| crystal | case | functional | remark | nearest Si neighbor distance of the Co solute [Å] | nearest Al neighbor distance of the Co solute [Å] | nearest Ru neighbor distance of the Co solute [Å] | nearest C neighbor distance of the Co solute [Å] | atoms-in-molecules (AIM) charge of the Co solute atom [e] | μ_Hirshfeld(Co solute) [Bohr magnetons] |
|---|---|---|---|---|---|---|---|---|---|
| cobalt on Ru sites in the RuAl(110) / Si-terminated 3C-SiC(111) coincidence interface | site of lowest segregation energy, one solute atom per 1.64 nm², near-coincidence match of 13:20 surface cells, in-plane rotation 16.1°, misfit accommodated by straining SiC 0.8% and -1.3% | DFT-r2SCAN | an idealized interface, with no sites tried inside the SiC | 2.42 | 2.56 | 2.69 | 3.18 | -0.69 | 1.51 |